{"compound": "polar orthorhombic (Pca21) Hf0.5Zr0.5O2 with Ce on 6.25% of the cation sites", "system": "(111) film at +1% biaxial strain, one quasi-random Hf15Zr15Ce2O64 cell, single domain, axis 1 the long one and 3 along the polarization as counted from fluorite", "method": "PBEsol", "remark": "not checked against measurements", "elastic stiffness constant C44 [GPa]": 80, "elastic stiffness constant C55 [GPa]": 75, "elastic stiffness constant C66 [GPa]": 112}
{"compound": "polar orthorhombic (Pca21) Hf0.5Zr0.5O2 with Y on 6.25% of the cation sites, Ge on 3.12% of the cation sites and compensating vacancies on 1.56% of the O sites", "system": "stress-free, one quasi-random Zr15Hf14Y2GeO63 cell, single domain, axis 1 the long one and 3 along the polarization as counted from fluorite", "method": "HSE06", "remark": "not checked against measurements", "elastic stiffness constant C44 [GPa]": 77, "elastic stiffness constant C55 [GPa]": 67, "elastic stiffness constant C66 [GPa]": 106}
{"compound": "polar orthorhombic (Pca21) HfO2 with Lu on 3.12% of the cation sites and Ta on 3.12% of the cation sites", "system": "stress-free, one Hf30LuTaO64 SQS, monodomain, 1 = long axis, 3 = polarization direction with fluorite as the nonpolar reference", "method": "r2SCAN", "remark": "not checked against measurements", "elastic stiffness constant C44 [GPa]": 96, "elastic stiffness constant C55 [GPa]": 92, "elastic stiffness constant C66 [GPa]": 135}
{"compound": "polar orthorhombic (Pca21) HfO2 with Gd on 6.25% of the cation sites and Nb on 6.25% of the cation sites", "system": "stress-free, one Hf28Gd2Nb2O64 SQS, monodomain, 1 = long axis, 3 = polarization direction with fluorite as the nonpolar reference", "method": "r2SCAN+rVV10", "remark": "not checked against measurements", "elastic stiffness constant C44 [GPa]": 94, "elastic stiffness constant C55 [GPa]": 93, "elastic stiffness constant C66 [GPa]": 134}
{"compound": "polar orthorhombic (Pca21) Hf0.5Zr0.5O2 with Gd on 6.25% of the cation sites and compensating vacancies on 1.56% of the O sites", "system": "(111) film at -3% biaxial strain, one quasi-random Hf15Zr15Gd2O63 cell, single domain, axis 1 the long one and 3 along the polarization as counted from fluorite", "method": "LDA", "remark": "not checked against measurements", "elastic stiffness constant C44 [GPa]": 81, "elastic stiffness constant C55 [GPa]": 80, "elastic stiffness constant C66 [GPa]": 123}
{"compound": "polar o-phase of ZrO2 (Pca2_1) with Sn substituting 3.12% of the cations and 1.56% of the O sites left vacant without charge compensation", "system": "stress-free, one Zr31SnO63 SQS, monodomain, 1 = long axis, 3 = polarization direction with fluorite as the nonpolar reference", "method": "r2SCAN", "remark": "not checked against measurements", "elastic stiffness constant C44 [GPa]": 81, "elastic stiffness constant C55 [GPa]": 77, "elastic stiffness constant C66 [GPa]": 110}
{"compound": "Sc-doped polar orthorhombic Hf0.5Zr0.5O2 (Pca2₁) with Sc on 6.25% of cation sites and charge-compensating vacancies on 1.56% of O sites", "system": "(001)-oriented film, ε = -1% (biaxial), one Hf15Zr15Sc2O63 special quasirandom structure, monodomain, x1 along the long cell axis, x3 along P referenced to fluorite", "method": "r2SCAN", "remark": "not checked against measurements", "elastic stiffness constant C44 [GPa]": 86, "elastic stiffness constant C55 [GPa]": 88, "elastic stiffness constant C66 [GPa]": 127}
{"compound": "polar orthorhombic (Pca21) ZrO2 with Y on 3.12% of the cation sites and V on 3.12% of the cation sites", "system": "stress-free, one quasi-random Zr30YVO64 cell, single domain, axis 1 the long one and 3 along the polarization as counted from fluorite", "method": "LDA", "remark": "not checked against measurements", "elastic stiffness constant C44 [GPa]": 80, "elastic stiffness constant C55 [GPa]": 82, "elastic stiffness constant C66 [GPa]": 117}
{"compound": "Sr-doped polar orthorhombic ZrO2 (Pca2₁) with Sr on 6.25% of cation sites and charge-compensating vacancies on 3.12% of O sites", "system": "(111)-oriented film, ε = 0% (biaxial), one Zr30Sr2O62 special quasirandom structure, monodomain, x1 along the long cell axis, x3 along P referenced to fluorite", "method": "r2SCAN+rVV10", "remark": "not checked against measurements", "elastic stiffness constant C44 [GPa]": 82, "elastic stiffness constant C55 [GPa]": 73, "elastic stiffness constant C66 [GPa]": 99}
{"compound": "polar orthorhombic (Pca21) Hf0.25Zr0.75O2 with Ce on 6.25% of the cation sites", "system": "stress-free, one quasi-random Zr23Hf7Ce2O64 cell, single domain, axis 1 the long one and 3 along the polarization as counted from fluorite", "method": "r2SCAN", "remark": "not checked against measurements", "elastic stiffness constant C44 [GPa]": 85, "elastic stiffness constant C55 [GPa]": 81, "elastic stiffness constant C66 [GPa]": 117}
{"compound": "polar orthorhombic (Pca21) HfO2 with In on 3.12% of the cation sites and Ta on 3.12% of the cation sites", "system": "stress-free, one Hf30InTaO64 SQS, monodomain, 1 = long axis, 3 = polarization direction with fluorite as the nonpolar reference", "method": "PBEsol", "remark": "not checked against measurements", "elastic stiffness constant C44 [GPa]": 90, "elastic stiffness constant C55 [GPa]": 90, "elastic stiffness constant C66 [GPa]": 131}
{"compound": "Ba-doped polar orthorhombic ZrO2 (Pca2₁) with Ba on 3.12% of cation sites and charge-compensating vacancies on 1.56% of O sites", "system": "(111)-oriented film, ε = +1% (biaxial), one Zr31BaO63 special quasirandom structure, monodomain, x1 along the long cell axis, x3 along P referenced to fluorite", "method": "r2SCAN+rVV10", "remark": "not checked against measurements", "elastic stiffness constant C44 [GPa]": 82, "elastic stiffness constant C55 [GPa]": 75, "elastic stiffness constant C66 [GPa]": 106}
{"compound": "polar orthorhombic (Pca21) ZrO2 with Sc on 6.25% of the cation sites and compensating vacancies on 1.56% of the O sites", "system": "(111) film at +2% biaxial strain, one quasi-random Zr30Sc2O63 cell, single domain, axis 1 the long one and 3 along the polarization as counted from fluorite", "method": "r2SCAN", "remark": "not checked against measurements", "elastic stiffness constant C44 [GPa]": 70, "elastic stiffness constant C55 [GPa]": 47, "elastic stiffness constant C66 [GPa]": 87}
{"compound": "Ni-doped polar orthorhombic HfO2 (Pca2₁) with Ni on 3.12% of cation sites and charge-compensating vacancies on 1.56% of O sites", "system": "stress-free, one Hf31NiO63 SQS, monodomain, 1 = long axis, 3 = polarization direction with fluorite as the nonpolar reference", "method": "r2SCAN", "remark": "not checked against measurements", "elastic stiffness constant C44 [GPa]": 90, "elastic stiffness constant C55 [GPa]": 85, "elastic stiffness constant C66 [GPa]": 124}
{"compound": "polar orthorhombic (Pca21) Hf0.5Zr0.5O2", "system": "(001) film at +1% biaxial strain, one quasi-random Hf16Zr16O64 cell, single domain, axis 1 the long one and 3 along the polarization as counted from fluorite", "method": "r2SCAN+rVV10", "remark": "not checked against measurements", "elastic stiffness constant C44 [GPa]": 91, "elastic stiffness constant C55 [GPa]": 87, "elastic stiffness constant C66 [GPa]": 124}
{"compound": "polar orthorhombic (Pca21) HfO2 with Ca on 6.25% of the cation sites and Mo on 6.25% of the cation sites", "system": "stress-free, one quasi-random Hf28Ca2Mo2O64 cell, single domain, axis 1 the long one and 3 along the polarization as counted from fluorite", "method": "r2SCAN", "remark": "not checked against measurements", "elastic stiffness constant C44 [GPa]": 86, "elastic stiffness constant C55 [GPa]": 78, "elastic stiffness constant C66 [GPa]": 117}
{"compound": "orthorhombic Pca2₁ ZrO2 with Ce on 12.5% of cation sites, the dopants ordered in consecutive neighbouring cation planes perpendicular to the polar phase's b axis", "system": "fully relaxed Zr28Ce4O64 supercell, single-domain, x_1 along the long axis and x_3 along P, with P referenced to fluorite", "method": "PBEsol", "remark": "not checked against measurements", "elastic stiffness constant C44 [GPa]": 74, "elastic stiffness constant C55 [GPa]": 73, "elastic stiffness constant C66 [GPa]": 103}
{"compound": "polar orthorhombic (Pca21) Hf0.5Zr0.5O2 with Ge on 3.12% of the cation sites and uncompensated vacancies on 3.12% of the O sites", "system": "stress-free, one quasi-random Zr16Hf15GeO62 cell, single domain, axis 1 the long one and 3 along the polarization as counted from fluorite", "method": "r2SCAN", "remark": "not checked against measurements", "elastic stiffness constant C44 [GPa]": 85, "elastic stiffness constant C55 [GPa]": 81, "elastic stiffness constant C66 [GPa]": 113}
{"compound": "polar orthorhombic (Pca21) Hf0.5Zr0.5O2 with Sc on 12.5% of the cation sites and compensating vacancies on 3.12% of the O sites", "system": "(001) film at +2% biaxial strain, one quasi-random Hf14Zr14Sc4O62 cell, single domain, axis 1 the long one and 3 along the polarization as counted from fluorite", "method": "r2SCAN+rVV10", "remark": "not checked against measurements", "elastic stiffness constant C44 [GPa]": 71, "elastic stiffness constant C55 [GPa]": 43, "elastic stiffness constant C66 [GPa]": 78}
{"compound": "Sr-doped polar orthorhombic Hf0.5Zr0.5O2 (Pca2₁) with Sr on 6.25% of cation sites and charge-compensating vacancies on 3.12% of O sites", "system": "stress-free, one Hf15Zr15Sr2O62 SQS, monodomain, 1 = long axis, 3 = polarization direction with fluorite as the nonpolar reference", "method": "PBEsol", "remark": "not checked against measurements", "elastic stiffness constant C44 [GPa]": 81, "elastic stiffness constant C55 [GPa]": 72, "elastic stiffness constant C66 [GPa]": 99}
{"compound": "polar orthorhombic (Pca21) HfO2 with Sn on 6.25% of the cation sites", "system": "(111) film at 0% biaxial strain, one quasi-random Hf30Sn2O64 cell, single domain, axis 1 the long one and 3 along the polarization as counted from fluorite", "method": "r2SCAN+rVV10", "remark": "not checked against measurements", "elastic stiffness constant C44 [GPa]": 99, "elastic stiffness constant C55 [GPa]": 94, "elastic stiffness constant C66 [GPa]": 139}
{"compound": "polar orthorhombic (Pca21) Hf0.5Zr0.5O2 with Ba on 3.12% of the cation sites and compensating vacancies on 1.56% of the O sites", "system": "(111) film at -3% biaxial strain, one quasi-random Zr16Hf15BaO63 cell, single domain, axis 1 the long one and 3 along the polarization as counted from fluorite", "method": "r2SCAN", "remark": "not checked against measurements", "elastic stiffness constant C44 [GPa]": 90, "elastic stiffness constant C55 [GPa]": 92, "elastic stiffness constant C66 [GPa]": 125}
{"compound": "polar orthorhombic (Pca21) Hf0.5Zr0.5O2 with Ga on 6.25% of the cation sites and Ta on 6.25% of the cation sites", "system": "stress-free, one Hf14Zr14Ga2Ta2O64 SQS, monodomain, 1 = long axis, 3 = polarization direction with fluorite as the nonpolar reference", "method": "PBEsol", "remark": "not checked against measurements", "elastic stiffness constant C44 [GPa]": 79, "elastic stiffness constant C55 [GPa]": 78, "elastic stiffness constant C66 [GPa]": 113}
{"compound": "Ga-doped polar orthorhombic Hf0.5Zr0.5O2 (Pca2₁) with Ga on 12.5% of cation sites and charge-compensating vacancies on 3.12% of O sites", "system": "stress-free, one Hf14Zr14Ga4O62 SQS, monodomain, 1 = long axis, 3 = polarization direction with fluorite as the nonpolar reference", "method": "LDA", "remark": "not checked against measurements", "elastic stiffness constant C44 [GPa]": 70, "elastic stiffness constant C55 [GPa]": 59, "elastic stiffness constant C66 [GPa]": 85}